Calculated properties

## rhombohedral H$_{6}$Li$_{2}$MgZn [R3, #146]
RPA@r2SCAN results
remark: doubtful: the cell and its end members may not have kept one structure
energy relative to the composition-weighted average of LiMgH$_{3}$ and LiZnH$_{3}$ in their R3c forms: 28.26 meV/atom